Formula, Symmetry, Case, Functional, Remark, Result
amorphous phase of In-Ga-Zn-O with 3:1:1 cation stoichiometry, -, "O vacancy (charge +1; the missing O was bonded to 2 In, 1 Ga and 1 Zn; nearest metals Ga at 1.6 Å, In at 2.2 Å, In at 2.3 Å, Zn at 2.6 Å and Ga at 3.2 Å)", HSE, not checked against measurements; a learned potential made the glass; the structure isn't a minimum in HSE06; it may ionize in a larger cell, ΔE vs. the mean of the q+1 and q−1 charge states (state q never stable if ΔE > 0) 1.06 eV
zinc-blende GaAs, F-43m, "Cu on Ga's site next to interstitial H, net spin 1 μB at charge 0 and 0 μB at charge -1", HSE, "such barriers missed their lab check, and real ones can be far lower", classical electron capture barrier at charge 0 from the configuration coordinate diagram 2.32 eV
α-cristobalite SiO2(101) surface with a single-silanol density of 4.9 nm⁻², -, "reaction O-Mn(EtCp)* + N2H4 → O-Mn(NHNH2)* + EtCpH (co-reactant's ligand exchange; following O-H* + Mn(EtCp)2 → O-Mn(EtCp)* + EtCpH; the grafted Mn is bonded to one O and one OH of the surface), cell cross-section 1.63 nm² parallel to the surface", r2SCAN+rVV10, -, Bader atomic charge Q(Mn) of the reacting atom in the transition-state structure 1.44 e; Bader atomic charge Q(N) of the reacting atom in the transition-state structure -0.85 e; Bader atomic charge Q(H) of the reacting atom in the transition-state structure 0.29 e
TiSi2 (titanium disilicide), #70, "freestanding (111) thin film (t = 0.87 nm), cell setting a shortest and c longest, 14 layers thick, Si termination top and bottom with the cut 0.28 Å above the next Si layer, ordered adsorbed H at 4.4 nm⁻² on the top side only", r²SCAN, -, "relaxed interlayer spacing d_1,2 (layers numbered from the top) 0.366 Å; relaxed interlayer spacing d_2,3 (layers numbered from the top) 1.074 Å; relaxed interlayer spacing d_3,4 (layers numbered from the top) 0.085 Å"
OsAl, #221, "K diffusion by exchange with a vacancy, replacing aluminum, with an aluminum-site vacancy as its partner", RPBE on r2SCAN geometries, not checked against measurements; in the lowest pair an atom of Os has filled the Al vacancy and left its own site empty, binding energy of the solute–vacancy pair (positive values mean binding) 1.95 eV
hydroxylated monoclinic HfO2 (-111) facet with 2.3 terminal OH and 2.3 μ-OH groups per nm², -, "surface O atom (bonded to 3 Hf, and to B of the adsorbate; 1.1 Å below the adsorbate-free surface's top heavy atom) beside intact adsorbed BH3, coverage 0.76 × 10¹⁴ cm⁻²", HSE06 ΔSCF on r2SCAN+rVV10 geometries, "its lab check passed, but had no case like this", "O 1s BE (vs. E_vac of the adsorbate-free surface, one-point calibration to experiment) 536.53 eV; O 1s BE shift from the substrate signal 1.34 eV"
amorphous phase of In-Ga-Zn-O with 2:1:2 cation stoichiometry, -, "O atom (bonded to 2 In and 1 Ga at 1.85 to 2.25 Å), defect-free, melt-quenched sample 7", r²SCAN, such values missed their lab check; a learned potential made the glass, ¹⁷O C_Q 4.59 MHz; asymmetry parameter η of the electric field gradient tensor 0.49
amorphous InGaZnO4 surface with 6.9 OH groups per nm², -, "band of the W-F stretch of F bonded to W (mixed with the bend of OH bonded to two Zn; the lower in wavenumber of 2 such; one mode per cell) at the reacting site before the step O-H* + O-WF5* → (O)2WF4* + HF (earlier: WF6 binds at O-H and loses F as HF), cell covering 1.2 square nanometres", rev-vdW-DF2, "such values missed their lab check in r2SCAN+rVV10; one small patch, and a learned potential made the glass", ν̃_harm 593 1/cm
amorphous Ga2O3, -, "Ga atom (bonded to 4 O; to 5 O without the defect; 2.24 Å from the defect) at an O vacancy (charge +2; the missing O was bonded to 3 Ga; nearest metals Ga at 2.0 Å, Ga at 2.2 Å, Ga at 2.6 Å, Ga at 3.1 Å and Ga at 3.4 Å)", r²SCAN, such values missed their lab check; a learned potential made the glass, ⁷¹Ga quadrupole coupling constant (C_Q) 14.5 MHz; asymmetry parameter η of the electric field gradient tensor 0.31
Si(100)-(2×1) surface with all dimers doubly occupied by Br (one per dimer atom), -, "one impact of a neutral 35 eV Ar atom, θ = 0°, impact point 0.1 Å from the topmost atom, Br, trajectory 0.10 Å from Br sitting 2.1 Å above the top and 0.70 Å from top-level Si, T = 0 K, depth measured downward from the host's top atom, negative above it", r2SCAN molecular dynamics, "one trajectory, not a mean", depth coordinate of the projectile at time 1 fs -5.97 Å; depth coordinate of the projectile at time 6 fs -5.32 Å; depth coordinate of the projectile at time 11 fs -4.67 Å; depth coordinate of the projectile at time 16.2 fs -4.03 Å; depth coordinate of the projectile at time 23.7 fs -3.39 Å; depth coordinate of the projectile at time 26.3 fs -3.37 Å
gas-phase formation of GeBrCl3 and BBr2Cl from GeCl4 and BBr3 via ligand exchange, -, -, r2SCAN-D4//ωB97X-D3(BJ), not checked against measurements, H(products) − H(reactants) at 298 K -17.6 kJ mol⁻¹
reaction Zr(MeCp)2* → Zr(MeCp)* + (MeCp)* on Si-terminated ZrSi2(021) (axes c < a < b), -, -, RPBE//rev-vdW-DF2, this method puts whole depositions too far uphill, reaction energy at infinite separation of the adsorbed species -0.30 eV
"o-Hf0.5Zr0.5O2 (Pca2₁, polar)", -, "epitaxially strained to the (011) plane of the polar phase at +1% biaxial strain, in its own lowest-energy orientation, single Hf16Zr16O64 SQS", HSE06 on r2SCAN+rVV10 geometries, not checked against measurements, calculated bandgap energy 5.69 eV
diamond (carbon), -, "Au(C), charge +1, spin 1, about C3v symmetry, nucleus: Au with 7 C at 1.90 to 2.52 Å, part of the defect and with the most spin", DD-PBE0 on HSE06 geometries, "transition-metal guests' couplings missed their lab check; the orbital term is left out, and may be large", ¹⁹⁷Au Fermi contact term a_iso -58.7 MHz; b(¹⁹⁷Au) (A_∥ = A_iso + 2b) -21.6 MHz
gas-phase dissociative electron attachment e⁻ + MnCp(CO)(OH2) → Mn(CO)(OH2)⁻ (as loosely held pieces) + Cp, -, -, PBE0-D3(BJ)//ωB97X-D3(BJ), not checked against measurements; a ground state's spin is unsure, "E_th (thermochemical, 0 K) 2.65 eV"
atomic N adsorbed on Ir(111) precovered with 1.9 (MeCp) per nm², -, 1.61 nm² cell, rev-vdW-DF2, -, shortest N–Ir bond length between adsorbate and surface 1.96 Å